Q: What does r2SCAN+rVV10 give for SrU2S6 [P-31m]?
A: The effective mass of electrons is 16.00 m_0.

Q: What does r2SCAN give for YScWO6 [P-31c]?
A: The effective mass of electrons is 3.30 m_0.